Os_Zn in wurtzite zinc(II) oxide (space group P63mc) (charge +1, spin 3/2, about Cs symmetry, nucleus: O with 4 Zn at 1.97 to 1.98 Å, 3.44 Å from the atom with the most spin) was studied in PBEsol on HSE06 geometries (remark: the ground state is unsure), where its isotropic ¹⁷O hyperfine constant A_iso equals -12.0 MHz, its ¹⁷O anisotropic hfi parameter (A∥ − a)/2 equals -1.48 MHz, its e²qQ/h for ¹⁷O equals 0.38 MHz and its Voronoi spin population of the atom equals 0.036 electrons.

The Nb_Zr–Si_Zr complex in monoclinic zirconium oxide (charge 0, spin 1/2, about C1 symmetry, nucleus: O with 1 Nb at 2.01 Å and 2 Zr at 2.09 to 2.13 Å, 2.01 Å from the atom with the most spin) was studied in hybrid DFT (HSE06), where its isotropic ¹⁷O hyperfine constant A_iso equals 1.91 MHz, its ¹⁷O anisotropic hfi parameter (A∥ − a)/2 equals -4.53 MHz, its e²qQ/h for ¹⁷O equals 2.36 MHz, its electric field gradient asymmetry parameter equals 0.70, its Voronoi spin population of the atom equals 0.034 electrons and its atomic p spin population ρp (PAW sphere) equals 0.007 electrons.

Within r2SCAN on HSE06 geometries, Al on Sn's site next to Nb on Sn's site in rutile SnO2 (space group P42/mnm) (charge +1, spin 1/2, about Cs symmetry, nucleus: O with 1 Al at 1.93 Å and 2 Sn at 2.10 Å, 2.69 Å from the atom with the most spin, mean of 2 alike) (remark: in a test radical the isotropic part was over 25% off the all-electron value) is found to have an isotropic ¹⁷O hyperfine constant A_iso of -10.4 MHz and a ¹⁷O anisotropic hfi parameter (A∥ − a)/2 of -12.2 MHz.

Within r2SCAN on HSE06 geometries, the Si_Hf–Si_Hf complex in zircon-type hafnium orthosilicate (charge +1, spin 1/2, about C1 symmetry, nucleus: O with 1 Si at 1.63 Å and 2 Hf at 2.12 to 2.28 Å, 2.8 Å from the atom with the most spin) (remark: in a test radical the isotropic part was over 25% off the all-electron value) is found to have an isotropic ¹⁷O hyperfine constant A_iso of -5.71 MHz and a ¹⁷O anisotropic hfi parameter (A∥ − a)/2 of -5.32 MHz.

The Ge_Al–Zr_Al complex in sapphire (aluminium oxide) (charge -1, spin 1/2, about C3 symmetry, nucleus: O with 4 Al at 1.81 to 2.02 Å, 4.2 Å from the atom with the most spin, mean of 3 alike) was studied in r2SCAN on HSE06 geometries (remark: in a test radical the isotropic part was over 25% off the all-electron value), where its isotropic ¹⁷O hyperfine constant A_iso equals -4.27 MHz and its ¹⁷O anisotropic hfi parameter (A∥ − a)/2 equals -0.49 MHz.

Within DD-PBE0 on HSE06 geometries, P_O in bixbyite indium sesquioxide (charge +2, spin 1/2, about C1 symmetry, nucleus: O with 4 In at 2.13 to 2.25 Å, 2.95 Å from the atom with the most spin) (remark: this charge is never the stable one) is found to have an isotropic ¹⁷O hyperfine constant A_iso of -13.3 MHz, a ¹⁷O anisotropic hfi parameter (A∥ − a)/2 of -8.00 MHz, an e²qQ/h for ¹⁷O of 1.88 MHz and a Voronoi spin population of the atom of 0.048 electrons.

The N_O–N_O complex in cubic yttrium(III) oxide (charge -1, spin 1/2, about C2 symmetry, nucleus: O with 4 Y at 2.25 to 2.32 Å, 2.99 Å from the atom with the most spin, mean of 2 alike) was studied in DD-PBE0 on HSE06 geometries (remark: this charge is never the stable one), where its isotropic ¹⁷O hyperfine constant A_iso equals -1.32 MHz, its ¹⁷O anisotropic hfi parameter (A∥ − a)/2 equals -1.18 MHz, its e²qQ/h for ¹⁷O equals -0.85 MHz and its Voronoi spin population of the atom equals 0.006 electrons.

Within DD-PBE0 on HSE06 geometries, the P_Si–Y_Zr complex in tetragonal zirconium orthosilicate (ZrSiO4) (space group I41/amd) (charge +1, spin 1/2, about Cs symmetry, nucleus: O with 1 Si at 1.63 Å and 2 Zr at 2.15 to 2.27 Å, 2.72 Å from the atom with the most spin, mean of 2 alike) is found to have an isotropic ¹⁷O hyperfine constant A_iso of -4.42 MHz, a ¹⁷O anisotropic hfi parameter (A∥ − a)/2 of -6.24 MHz, an e²qQ/h for ¹⁷O of -2.52 MHz and a Voronoi spin population of the atom of 0.034 electrons.

The Y_Hf–H_i complex in monoclinic hafnium dioxide (space group P21/c) (charge +1, spin 1/2, about C1 symmetry, nucleus: O with 3 Hf at 2.04 to 2.16 Å, 2.71 Å from the atom with the most spin) was studied in PBEsol on HSE06 geometries, where its isotropic ¹⁷O hyperfine constant A_iso equals -7.71 MHz, its ¹⁷O anisotropic hfi parameter (A∥ − a)/2 equals -16.1 MHz, its e²qQ/h for ¹⁷O equals -1.48 MHz and its Voronoi spin population of the atom equals 0.103 electrons.

Al on Si's site next to O on N's site in Si2N2O (space group Cmc21) (charge +1, spin 1/2, about C1 symmetry, nucleus: O with 2 Si at 1.73 Å and 1 Al at 1.85 Å, part of the defect, 2.89 Å from the atom with the most spin) was studied in PBEsol on HSE06 geometries, where its isotropic ¹⁷O hyperfine constant A_iso equals 1.02 MHz, its ¹⁷O anisotropic hfi parameter (A∥ − a)/2 equals -0.17 MHz, its e²qQ/h for ¹⁷O equals 4.96 MHz and its Voronoi spin population of the atom equals -0.001 electrons.

Within hybrid DFT (HSE06), Y_Ge in α-quartz germanium oxide (charge +1, spin 1, about C1 symmetry, nucleus: O with 2 Ge at 1.75 to 1.76 Å, 5.36 Å from the atom with the most spin) (remark: a lower, rearranged state exists; the ground state is unsure) is found to have an isotropic ¹⁷O hyperfine constant A_iso of -7.77 MHz, a ¹⁷O anisotropic hfi parameter (A∥ − a)/2 of -2.32 MHz, an e²qQ/h for ¹⁷O of -7.31 MHz, an electric field gradient asymmetry parameter of 0.70, a Voronoi spin population of the atom of 0.025 electrons and a PAW-sphere s spin population of the atom of 0.002 electrons.

Within hybrid DFT (HSE06), Ni on La's site in hexagonal La2O3 (space group P-3m1) (charge -1, spin 1, about C3v symmetry, nucleus: O with 1 Ni at 2.03 Å and 3 La at 2.41 to 2.48 Å, 2.03 Å from the atom with the most spin, mean of 3 alike) is found to have an isotropic ¹⁷O hyperfine constant A_iso of -8.69 MHz, a ¹⁷O anisotropic hfi parameter (A∥ − a)/2 of -2.27 MHz, an e²qQ/h for ¹⁷O of -2.50 MHz, an electric field gradient asymmetry parameter of 0.19, a Voronoi spin population of the atom of 0.041 electrons and a PAW-sphere s spin population of the atom of 0.002 electrons.